- *RhF<sub>6</sub> → *RhF<sub>5</sub> + *F on CO*-precovered Rh(111), 7.9 CO* nm⁻², A = 1.01 nm²: harmonic transition-state theory on RPBE//rev-vdW-DF2 (remark: may be too fast, as any rise to the separated fragments isn't counted) log10(k<sub>f</sub>/s⁻¹) at 200 °C 5.0, log10(k<sub>f</sub>/s⁻¹) at 300 °C 6.4, log10(k<sub>f</sub>/s⁻¹) at 400 °C 7.4
- IrF<sub>6</sub>* → IrF<sub>5</sub>* + F* on Ir(211) already carrying 7.3 × 10¹⁴ O adatoms/cm², A = 1.09 nm²: harmonic transition-state theory on r2SCAN+rVV10//rev-vdW-DF2 (remark: the same calculation in rev-vdW-DF2 missed its lab check on clean surfaces' barriers; the layer rearranges into a higher form than its reference, and a lower one may exist; may be too fast, as any rise to the separated fragments isn't counted) log10(k<sub>f</sub>/s⁻¹) at 200 °C 2.4, log10(k<sub>f</sub>/s⁻¹) at 300 °C 4.2, log10(k<sub>f</sub>/s⁻¹) at 400 °C 5.5
- *RuO<sub>4</sub> → *RuO<sub>3</sub> + *O on NH*-precovered Ru(10-15), 8.9 NH* nm⁻², A = 1.35 nm²: harmonic transition-state theory on rev-vdW-DF2 (remark: this method missed its lab check on clean surfaces' barriers; the layer rearranges into a higher form than its reference, and a lower one may exist; no saddle, as the path falls straight to the products; may be too fast, as any rise to the separated fragments isn't counted; further bonds break past the saddle) log10(k<sub>f</sub>/s⁻¹) at 200 °C 9.9, log10(k<sub>f</sub>/s⁻¹) at 300 °C 10.3, log10(k<sub>f</sub>/s⁻¹) at 400 °C 10.6, log10 of the reactive sticking probability at 300 °C, assuming no blocking by the layer 0.0
- reaction MoH2Cp2* + O* → MoH2(Cp)* + cyclo[CH(O)CHCHCHCH]* on Mo(321) precovered with 10.8 O per nm², A = 1.67 nm²: harmonic transition-state theory on RPBE//rev-vdW-DF2 (remark: an adsorbate's ring lies on the surface, and has nearly left its metal; an adsorbed state may be short-lived; it may split as it lands; the barrier may be far too high, as the path may not begin at the reactant's lowest pose; the layer rearranges into a higher form than its reference, and a lower one may exist; the barrier may be too low, as DFT didn't follow the whole path; DFT didn't follow the whole path; may be too fast, as any rise to the separated fragments isn't counted) log10 k<sub>fwd</sub> (s⁻¹ per site, unit coverages) at 200 °C -14.9, log10 k<sub>fwd</sub> (s⁻¹ per site, unit coverages) at 300 °C -10.1, log10 k<sub>fwd</sub> (s⁻¹ per site, unit coverages) at 400 °C -6.8